First-principles data

We ran rev-vdW-DF2 on Rb2K2AuICl2 in P2/m and found that its energy of mixing from Rb4AuICl2 and K4AuICl2 in the P2/m structure is 11.16 meV/atom.
We ran DFT (PBEsol) on NaLuRuH6 in F-43m and found that its volume is 9 Å³/atom.
We ran Stillinger-Weber (force field) on CdHgZnTe₃ in Cm and found that its bulk modulus is 46 GPa.
We ran DFT (LDA) on MgCaZn₃O₅ in Imm2 and found that its hole mass (harmonic mean over directions) is 1.951 m_e.
We ran PBEsol+D3 on BaSrAgBi in F4̄3m (P = 2 GPa) and found that its volume is 31 Å³/atom.
When B₂PSb in R3m (uniaxially strained by +1% along [0001]) is calculated with CAM-B3LYP, the calculated smallest direct gap is 5.013 eV.
We ran hybrid DFT (HSE06) on Zr2Hf3Ir in R-3m (remark: without LO-TO splitting) and found that its highest zone-center phonon is 207 cm-1.
We ran DFT (r2SCAN) on LaGaSe₂ in P2₁ (P = 2 GPa) (remark: without LO-TO splitting) and found that its highest zone-center phonon is 233 cm-1.
We ran WC on ReFeNi in P3m1 (remark: not the ground state) and found that its magnetic moment is 0.7 μB/atom.
We ran DFT (r2SCAN) on Sc6SnSi2Te3 in C2/m and found that its density is 4.760 g/cm³, its mean distance to the nearest neighbour is 2.798 Å, its lattice constant a is 7.026 Å, its lattice constant b is 12.16 Å, its lattice constant c is 7.151 Å and its β of the conventional cell is 109.1 °.
We ran HSE06+D3(BJ) on Zr2SSeTe2 in Pm and found that its volume is 25 Å³/atom.
When InGaAl₂N₄ in C2/m (P = 4 GPa) is calculated with PBE0, the volume is 9 Å³/atom.
We ran DFT (r2SCAN) on LaY₃Pd₄O₁₀ in Pm (-1.2% biaxial strain parallel to (001)) (remark: without LO-TO splitting) and found that its highest zone-center phonon is 625 cm-1.
When K₂Na₂SnO₄ in C2/m is calculated with rVV10, the volume is 16 Å³/atom.
We ran vdW-DF3-opt2 on LaYO3 in P63/mmc and found that its volume is 17 Å³/atom.
We ran PET-OMAD-S (machine-learned potential) on InGa₂B₂Sb₅ in R3m and found that its lowest optical phonon at the zone centre (negative if imaginary) is 30.76 cm⁻¹.
We ran hybrid DFT (HSE06) on BaMnRhP₂ in I4̄m2 and found that its formation energy is -0.6 eV/atom.
When Zn2SeTe in Pmn21 is calculated with PET-OMAD-S (machine-learned potential), the lowest optical phonon at the zone centre (negative if imaginary) is 47.40 cm⁻¹, the mean lattice thermal conductivity at 300 K is 9.685 W/(m K) and the mean lattice thermal conductivity at 300 K with a single isotope of each element is 10.00 W/(m K).
We ran WC on Zr2RuPd in Fm-3m and found that its density of states within about 0.2 eV of the Fermi level is 0.830 states/eV per atom and its mean Fermi velocity is 4.551 10⁵ m/s.
We ran PBEsol+DMFT on Ca2CuO3 in Immm and found that its largest lasting moment of a d shell in the paramagnet is 0.754 μB and its largest instantaneous moment of a d shell is 0.907 μB.
We ran DFT (r2SCAN) on Cs₂O₈IBr in I4̄m2 (+1% biaxial strain parallel to (001)) and found that its lattice constant a is 5.934 Å, its lattice constant c is 14.66 Å, its density is 3.865 g/cm³, its mean distance to the nearest neighbour is 1.937 Å, its shortest distance from I to its first shell of neighbours is 1.774 Å and its longest distance from I to its first shell of neighbours is 1.774 Å.
We ran HSE12+SOC on Sr₂LaAl₉ in R3̄m and found that its density of states within about 0.4 eV of the Fermi level is 0.359 states/eV per atom.
We ran DFT (r2SCAN) on GaAl₂As₂Sb in I4̄m2 and found that its electron effective mass is 0.20 m_e.
When BaCuInSn₂ in Imm2 is calculated with PET-MAD-S 1.6 (machine-learned potential), the volume is 27 Å³/atom.